Calculated properties

When V_Ca⁰ in CaMnNiP2 (No. 119) (supercell size: 25 atoms) is calculated with r2SCAN (remark: doubtful: it relaxed to a cell whose proportions differ from the given one's by over 8%), the density of states within about 0.4 eV of the Fermi level is 0.458 states/eV per atom.
When V_Ti⁰ in La5Ti2O12 (No. 12) (supercell size: 38 atoms) is calculated with PBEsol, the density of states within about 0.4 eV of the Fermi level is 1.017 states/eV per atom.
We ran PBEsol on Nb substituting for Hf in Hf3ZrC2 (R-3m) (1 in 12) and found that its density of states within about 0.4 eV of the Fermi level is 0.538 states/eV per atom.
When a neutral Ta-on-Ti antisite (next to 6 Ta, 4 Ti and 4 W) in Ti5Ta5W2 (C2/m) (36-atom cell) is calculated with r2SCAN+SOC, the density of states within about 0.4 eV of the Fermi level is 1.260 states/eV per atom.
When Al_Si in ZrCoSi (No. 62) (1 in every 8 substituted) is calculated with SG4, the density of states within about 0.4 eV of the Fermi level is 0.716 states/eV per atom.
When Ga_Sn (next to 4 Si) in SiSn (No. 8) (6.25% Ga doping) is calculated with PBEsol, the density of states within about 0.4 eV of the Fermi level is 0.127 states/eV per atom.
When AgCuAl6 (No. 225) is calculated with PBEsol (remark: doubtful), the density of states within about 0.4 eV of the Fermi level is 0.387 states/eV per atom.
We ran r2SCAN on TiW2Mn (No. 216) and found that its density of states within about 0.4 eV of the Fermi level is 0.659 states/eV per atom.
We ran optB88-vdW on Mo_Te⁰ (site 3 of 4) in Mo3VTe8 (No. 44) (supercell size: 24 atoms) and found that its density of states within about 0.4 eV of the Fermi level is 0.522 states/eV per atom, its spin polarisation near the Fermi level is -7.94 %, its net spin moment of the cell is 0.880 μB and its largest spin moment on one atom is 0.601 μB.
When Bi_Sb in La2AsSb (No. 166) (1 in every 7 substituted) is calculated with r2SCAN, the density of states within about 0.4 eV of the Fermi level is 0.125 states/eV per atom.
We ran r2SCAN on Ga_Ir⁰ in Mn2IrCo3Ga2 (No. 115) (supercell size: 32 atoms) and found that its density of states within about 0.4 eV of the Fermi level is 0.567 states/eV per atom, its spin polarisation near the Fermi level is 13.89 %, its net spin moment of the cell is 37.67 μB and its largest spin moment on one atom is 3.277 μB.
When CoAg2Cu2 (No. 69) is calculated with WC, the density of states within about 0.4 eV of the Fermi level is 0.692 states/eV per atom, the spin polarisation near the Fermi level is -57.85 % and the largest spin moment on one atom is 1.490 μB.